DFT results

γ-Ge3N4 in Fd-3m by PBEsol+D3 => electron effective mass m* 0.39 m0
As2S2Se in R-3m by rev-vdW-DF2 => electron effective mass m* 0.16 m0
rhombohedral S in R-3, +1.5% biaxial strain in the (0001) plane by HSE06+D3 (remark: doubtful) => electron effective mass m* 1.28 m0
Ge2H6O2Te in Cmcm by HSE06+D3 => electron effective mass m* 0.51 m0
Cu2MgSSe3Si in #8 by LMBJ => electron effective mass m* 0.26 m0
SnSO3 in P21/m, on the lattice of PbSO3 by TPSS => electron effective mass m* 0.62 m0
Cd5ZnS3Se3 in P3m1 by AM05 => electron effective mass m* 0.10 m0
BeMnS2 in #122 by GGA-PBEsol => electron effective mass m* 2.48 m0
ordered GaSe0.5S0.5 in #11 by r²SCAN => electron effective mass m* 0.19 m0
Ge2MgO7Ti in #5 by BEEF-vdW (remark: doubtful) => electron effective mass m* 2.50 m0
montroydite (mercuric oxide) in #62, +1.5% uniaxial strain along [100] by r²SCAN+D3(BJ) => electron effective mass m* 1.31 m0
C12H12N2Te2 in #2, at 4 GPa by HISS => electron effective mass m* 0.71 m0
Ca3Li2Mg2P4 in #164 by GGA-PBEsol => electron effective mass m* 0.42 m0
BaPbSr in #129 by HSE06 => electron effective mass m* 0.11 m0
Al3As2B3P4 in #156 by r²SCAN => electron effective mass m* 0.41 m0
Ge6SSe3Te2 in #156, +1% biaxial strain in the (0001) plane by HSE06 => electron effective mass m* 0.25 m0